| compound | space group | case | method | remark | defect formation energy [eV] | experiment |
|---|---|---|---|---|---|---|
| α-GeTe | - | Oᵢ⁰, supercell of 32 atoms, under germanium-rich conditions | MACE-MPA-0 (machine-learned potential) | - | -0.8 | - |
| Al₂TaVO₈ | Cm, monoclinic | Vac(O)⁰ (site 7 of 8), 36-atom supercell, referenced to the pure elements | PBEsol | - | 4.4 | - |
| GaAl₅P₃As₃ | P3m1, trigonal | V(Al)⁰ (site 2 of 5), 48-atom supercell, referenced to the pure elements | PBEsol | doubtful: it includes the strain energy of another functional's geometry | 4.6 | - |
| ordered MoS₁.₂₅Se₀.₇₅ | P3m1, trigonal | V(S)⁰ (site 4 of 5), 36-atom supercell, referenced to the pure elements | PBE+D3(BJ) | - | 3.4 | - |
| ordered Sn₀.₂Si₀.₃Ge₀.₅ | I4̄m2, tetragonal | V(Ge)⁰ (site 1 of 3), 30-atom supercell, referenced to the pure elements | PBEsol | - | 3.1 | - |
| willemite-II Si₃N₄ | - | V(N)⁰, supercell of 28 atoms, under nitrogen-rich conditions | PBE | - | 5.2 | - |
| GeSSe | P3m1, trigonal | V(Se)⁰ (site 1 of 2), 24-atom supercell, referenced to the pure elements | LDA | doubtful: it includes the strain energy of another functional's geometry | 0.8 | - |
| Mg₂GeSiN₄ | Pc, monoclinic | Si(Ge)⁰, 32-atom supercell, referenced to the pure elements | PBEsol | - | -2.3 | - |
| Bi₃SbSeSTe₄ | - | Sb(Bi)⁰ (next to 1 Se and 5 Te) in a sheet, 20-atom supercell, referenced to the pure elements | PET-OMat-S+D3(BJ) (machine-learned potential) | - | 0.2 | - |
| Hf₃ZrCN₃ | Pmm2, orthorhombic | Bᵢ⁰, 32-atom supercell, referenced to the pure elements | MACE-MPA-0 (machine-learned potential) | - | 3.8 | - |
| AgCu₃O₂ | R3̄m, rhombohedral | Ag(Cu)⁰, 24-atom supercell, referenced to the pure elements | r²SCAN | - | 0.7 | - |
| MoCrC₂ | P6₃/mmc, hexagonal | V(C)⁰, 32-atom supercell, referenced to the pure elements | PBEsol | - | 1.3 | - |
| 1T-TiTe₂ | - | V(Ti)⁰, supercell of 27 atoms, under tellurium-rich conditions | rev-vdW-DF2 | - | 1.2 | - |
| Sn₂GeSiO₈ | Pmmm, orthorhombic | Ge(Sn)⁰ (site 2 of 2), 24-atom supercell, referenced to the pure elements | PBEsol+D3(BJ) | doubtful: it includes the strain energy of another functional's geometry | 0.4 | - |
| CdSbS₂Br | C2/m, monoclinic | V(Sb)⁰, 30-atom supercell, referenced to the pure elements | SevenNet-0 (machine-learned potential) | - | 2.4 | - |
| Sn₃Ge₂SiN₈ | Pm, monoclinic | Sn(Ge)⁰ (site 2 of 2), 28-atom supercell, referenced to the pure elements | PBE | - | 1.2 | - |
| NiAl | R3̄m, rhombohedral | Cᵢ⁰, supercell of 32 atoms, under nickel-rich conditions | PBE | - | 1.6 | - |
| NbPS | Immm, orthorhombic | S(P)⁰, 30-atom supercell, referenced to the pure elements | r²SCAN | - | 0.3 | - |
| SnSi3Ge4 | P-43m | neutral Si vacancy, 32-atom cell, from the pure elements | LDA | - | 2.1 | - |
| smithsonite (ZnCO₃) | R3̄c, rhombohedral | Oᵢ⁰, 40-atom supercell, referenced to the pure elements | r²SCAN | - | 3.2 | - |
| In₃Al₃As₂Sb₄ | P3m1, trigonal | Al(In)⁰ (site 1 of 3), 48-atom supercell, referenced to the pure elements | PET-OMat-S+D3(BJ) (machine-learned potential) | - | -0.1 | - |
| TaNb₃S₄Se₄ | P3m1, trigonal | Sᵢ⁰, 36-atom supercell, referenced to the pure elements | r²SCAN+D3(BJ)-ATM | doubtful: it includes the strain energy of another functional's geometry | 1.8 | - |
| NbSi3C4 | P3m1 | neutral Si-on-Nb antisite, 32-atom cell, from the pure elements | r²SCAN | - | -0.9 | - |
| beta-SiC | - | Si(C)⁰, supercell of 54 atoms, under silicon-rich conditions | SevenNet-l3i5 (machine-learned potential) | - | 2.3 | - |
| SnGe₃Si₂N₈ | Imm2, orthorhombic | Liᵢ⁰, 28-atom supercell, referenced to the pure elements | PBE | - | 2.5 | - |
| SnSi3 | R3m | neutral Sn vacancy, 28-atom cell, Sn-rich | r²SCAN | doubtful: it includes the strain energy of another functional's geometry | 2.7 | - |
| ordered Ge₁.₅Si₁.₅N₄ | C2, monoclinic | V(N)⁰ (site 1 of 4), 28-atom supercell, referenced to the pure elements | PBE | doubtful | 3.0 | - |
| 3R graphite (C) | - | V(C)⁰, 32-atom supercell, referenced to the pure elements | LDA | doubtful: it includes the strain energy of another functional's geometry | 8.5 | C (graphite, P63/mmc): vacancy formation energy = 7 eV (for C) |
| TiTa2Nb2N5 | I4/mmm | neutral N vacancy (next to 1 Nb, 4 Ta and 1 Ti), 50-atom cell, from the pure elements | PBEsol | - | 1.1 | - |
| Zn4SSeTe2 | P3m1 | neutral Zn vacancy (next to 3 S and 1 Te), 32-atom cell, from the pure elements | PBE | doubtful | 2.3 | - |
| Hf₂Ti₂C₃N | R3̄m, rhombohedral | V(Ti)⁰, 32-atom supercell, referenced to the pure elements | SevenNet-l3i5 (machine-learned potential) | - | 7.4 | - |
| Mg₃CdZn₂O₆ | P3m1, trigonal | V(O)⁰ (next to 1 Mg and 3 Zn), 36-atom supercell, referenced to the pure elements | SevenNet-l3i5 (machine-learned potential) | - | 4.7 | - |